{"formula": "clean TiN(100) surface", "case": "reaction Mo(CO)6 → MoC6O6* (in which its C bonds to the surface's N), 1.16 nm² supercell, gas pressure 10 Pa", "xc": "transition-state theory on r2SCAN+rVV10", "remark": "this method missed its lab check on sticking probabilities; the product can fall back, so it assumes a further step that takes 1 s; with estimated vibrations", "log10 of the net rate per site in s⁻¹, ignoring competing reactions (150 °C)": -2.9, "log10 of the net rate per site in s⁻¹, ignoring competing reactions (250 °C)": -2.6, "log10 of the net rate per site in s⁻¹, ignoring competing reactions (350 °C)": -4.4, "log10 of the net rate per site in s⁻¹, ignoring competing reactions (450 °C)": -5.9}
{"formula": "hydroxylated (-111) surface of monoclinic HfO2 with terminal and bridging OH coverages of 2.3 and 2.3 nm⁻², respectively", "case": "reaction O-H* + Ru(dmbd)(CO)3 → O-Ru(CO)3(dmbd·H)* (Ru(dmbd)(CO)3 = tricarbonyl(2,3-dimethylbutadiene)ruthenium), 1.31 nm² periodic slab model", "xc": "HSE06-D3(BJ)//r2SCAN+rVV10", "remark": "r2SCAN+rVV10 missed its lab check on barriers; a lower path may exist", "activation barrier (from the adsorbed state) [eV]": 1.86, "transition-state energy (relative to the separated reactants) [eV]": 0.74}
{"formula": "amorphous Al2O3 with 7.2 OH/nm²", "case": "bis(acetylacetonato)dioxomolybdenum adsorbed on a full inhibitor layer of (dimethylamino)trimethylsilane (bound by SiMe3(NMe2) + H* → SiC3H9* + C2H7N; 2.7 per nm²), less one molecule per cell,, 1.11 nm² periodic slab model", "xc": "r2SCAN+rVV10", "remark": "crowded by its periodic images; one patch of a glass that a learned potential made; the slab has a lower form", "shortest distance from the molecule's O to the surface's Al [Å]": 1.96, "height of the precursor's Mo above the undisturbed layer's top heavy atom [Å]": -1.6, "net Bader charge of the adsorbed molecule [e]": -0.04}
{"formula": "pristine Cu(111)", "case": "reaction Mn(iPr-amd)2 → Mn(iPr-amd)* + iPr-amd* (Mn(iPr-amd)2 = bis(N,N'-diisopropylacetamidinato)manganese), 1.48 nm² periodic slab model", "xc": "RPBE//r2SCAN+rVV10", "remark": "r2SCAN+rVV10 missed its lab check on barriers; crowded by its periodic images; from a constrained structure, not a true saddle; the adsorbed molecule has a nearly broken bond", "activation barrier (from the adsorbed state) [eV]": 0.14}
{"formula": "Si(100)-(2×1):Cl with one Cl per dimer atom", "case": "bis(ethylbenzene)molybdenum adsorbed, 1.18 nm² periodic slab model", "xc": "transition-state theory on r2SCAN+rVV10", "remark": "not checked against measurements; a structure isn't fully relaxed; an electron probably moves on adsorption", "Arrhenius activation energy of molecular desorption (250 °C) [eV]": 1.01, "log10 of the prefactor of molecular desorption in s⁻¹ (250 °C)": 18.1, "log10 of the rate constant of molecular desorption in s⁻¹ (150 °C)": 6.1, "log10 of the rate constant of molecular desorption in s⁻¹ (250 °C)": 8.4, "log10 of the rate constant of molecular desorption in s⁻¹ (350 °C)": 9.9, "log10 of the rate constant of molecular desorption in s⁻¹ (450 °C)": 11.0}
{"formula": "pristine W(110)", "case": "reaction [C4H9S]* + Hf(NMe2)4 → NMe2* + [C4H9S]Hf(NMe2)3 (Hf(NMe2)4 = tetrakis(dimethylamido)hafnium) at a full inhibitor layer of butanethiol (bound by BuSH → C4H9S* + ½ H2; 6.1 per nm²), less one molecule per cell,, 1.48 nm² supercell, gas pressure 10 Pa", "xc": "transition-state theory on rev-vdW-DF2//r2SCAN+rVV10", "remark": "not checked against measurements; from a constrained structure, not a true saddle; the final products' energy is unknown; the reference layer relaxed to a lower form; with estimated vibrations", "log10 of the net rate per site in s⁻¹, ignoring competing reactions (150 °C)": -68.6, "log10 of the net rate per site in s⁻¹, ignoring competing reactions (250 °C)": -56.8, "log10 of the net rate per site in s⁻¹, ignoring competing reactions (350 °C)": -48.8}
{"formula": "pristine Ru(0001)", "case": "bis(ethylcyclopentadienyl)ruthenium adsorbed on a full inhibitor layer of butyltrihydroxysilane (bound by Si(nBu)(OH)3 → SiC4H11O3* + ½ H2; 5.1 per nm²), 1.57 nm² periodic slab model", "xc": "optB88-vdW//r2SCAN+rVV10", "remark": "not checked against measurements", "molecular adsorption energy (negative if bound) [eV]": -0.87}
{"formula": "(101) surface of α-cristobalite SiO2 with 4.9 single Si-OH groups per nm²", "case": "reaction O-H* + Hf(MeCp)2Me(OMe) → O-Hf(MeCp)2(OMe)* + CH4 (Hf(MeCp)2Me(OMe) = methoxo(methyl)bis(methylcyclopentadienyl)hafnium), 1.63 nm² supercell, gas pressure 10 Pa", "xc": "transition-state theory on r2SCAN+rVV10", "remark": "this method missed its lab check on sticking probabilities; an upper limit; with estimated vibrations", "log10 of the net rate per site in s⁻¹, ignoring competing reactions (150 °C)": -1.8, "log10 of the net rate per site in s⁻¹, ignoring competing reactions (250 °C)": -2.4, "log10 of the net rate per site in s⁻¹, ignoring competing reactions (350 °C)": -2.8, "log10 of the net rate per site in s⁻¹, ignoring competing reactions (450 °C)": -3.1}
{"formula": "native-oxide model for ruthenium consisting of a disordered RuO2 layer on Ru(0001) with 3.8 OH per square nanometre", "case": "reaction Ru(EtCp)2 → C14H17Ru* + H* (by C-H scission; Ru(EtCp)2 = bis(ethylcyclopentadienyl)ruthenium) at a full inhibitor layer of acetic acid (bound by AcOH + OH* → C2H3O2* + H2O; 3.8 per nm²), less one molecule per cell,, 1.57 nm² supercell, gas pressure 10 Pa", "xc": "transition-state theory on optB88-vdW//r2SCAN+rVV10", "remark": "not checked against measurements; from a constrained structure, not a true saddle; its electronic state is in doubt; one patch of a glass that a learned potential made; the reference layer relaxed to a lower form; with estimated vibrations", "Arrhenius activation energy of the reaction from the adsorbed state (250 °C) [eV]": 1.63, "log10 of the rate constant of the reaction from the adsorbed state in s⁻¹ (250 °C)": -2.1, "log10 of the reverse rate constant in s⁻¹ (250 °C)": 6.5, "log10 of the forward rate per site in s⁻¹, ignoring the reverse reaction (250 °C)": -6.5}
{"formula": "amorphous WO3 slab with a surface OH density of 4.1 per nm², modeling the native oxide on tungsten", "case": "reaction O-H* + Si(nPr)(OMe)3 → O-Si(nPr)(OMe)2* + MeOH (Si(nPr)(OMe)3 = trimethoxy(propyl)silane), 1.46 nm² supercell, gas pressure 10 Pa", "xc": "transition-state theory on ωB97M-V//r2SCAN+rVV10", "remark": "r2SCAN+rVV10 missed its lab check on sticking probabilities; a higher saddle may lie on the way; an approximate top, which may be no true saddle; one patch of a glass that a learned potential made; with estimated vibrations", "Arrhenius activation energy of the reaction from the adsorbed state (250 °C) [eV]": 0.69, "log10 of the rate constant of the reaction from the adsorbed state in s⁻¹ (250 °C)": 4.6, "log10 of the reverse rate constant in s⁻¹ (250 °C)": 1.2, "log10 of the reaction probability per collision (250 °C)": -4.2}
{"formula": "hydroxylated monoclinic ZrO2 (-111) surface with a bridging OH density of 4.5 nm⁻²", "case": "H2O adsorbed on a full inhibitor layer of ethanol (bound by EtOH + OH* → C2H5O* + H2O; 4.5 per nm²), 1.33 nm² supercell, gas pressure 10 Pa", "xc": "transition-state theory on HSE06-D3(BJ)//r2SCAN+rVV10", "remark": "r2SCAN+rVV10 missed its lab check on layers' densities and losses", "log10 of the equilibrium fractional coverage by the intact molecule, ignoring reactions (250 °C)": -1.6}
{"formula": "pristine Mo(110)", "case": "reaction MoO2Cl2 → MoO2Cl* + Cl* at a full inhibitor layer of phenylphosphonic acid (bound by PhPO3H2 → PC6H6O3* + ½ H2; 2.0 per nm²), 1.54 nm² periodic slab model", "xc": "rev-vdW-DF2//r2SCAN+rVV10", "remark": "not checked against measurements; other bonds change too", "reaction energy (from the separated reactants to the adsorbed products) [eV]": -1.59}
{"formula": "hydroxylated rutile SnO2(110), with 4.7 terminal OH and 4.7 bridging OH per nm²", "case": "reaction O-H* + HfCl4 → O-HfCl3* + HCl, 1.29 nm² cell", "xc": "optB88-vdW//r2SCAN+rVV10", "remark": "not checked against measurements; sensitive to the slab's thickness", "reaction energy (from the separated reactants to the adsorbed products) [eV]": -1.08, "reaction energy (from the separated reactants to the separated products) [eV]": -0.65, "desorption energy of the gaseous product [eV]": 0.43}
{"formula": "amorphous TiO2 with 4.1 OH per nm², carrying the product of O-H* + RuCpEt(CO)2 → O-Ru(C5H5)(CO)2* + C2H6", "case": "reaction Ru(C5H5)(CO)2* + H2 → RuH(C5H5)(CO)2* + H* (with that H on an atom that held the fragment), 1.46 nm² cell", "xc": "ωB97M-V//r2SCAN+rVV10", "remark": "not checked against measurements; one patch of a glass that a learned potential made", "activation barrier (from the adsorbed state) [eV]": 1.26, "transition-state energy (relative to the separated reactants) [eV]": 1.14}
{"formula": "pristine Ta(110)", "case": "full inhibitor layer of aniline (bound by aniline → C6H6N* + ½ H2), in-plane cell area 1.23 nm², areal density of 2.4 molecules/nm²", "xc": "optB88-vdW//r2SCAN+rVV10", "remark": "r2SCAN+rVV10 missed its lab check on layers' densities and losses", "mean reaction energy per molecule [eV]": -2.89}
{"formula": "amorphous InGaZnO4 with 6.9 OH/nm²", "case": "MoF6 adsorbed, 1.16 nm² periodic slab model", "xc": "r2SCAN+rVV10", "remark": "a lower, reacted state exists; includes a rearrangement of the surface; one patch of a glass that a learned potential made; the slab has a lower form", "shortest distance from the molecule's Mo to the surface's O [Å]": 1.75, "shortest distance from the molecule's F to the surface's In [Å]": 2.18, "shortest distance from the molecule's F to the surface's H [Å]": 1.61, "elongation of the molecule's most stretched Mo-F bond on adsorption [%]": 14, "net Bader charge of the adsorbed molecule [e]": -0.72}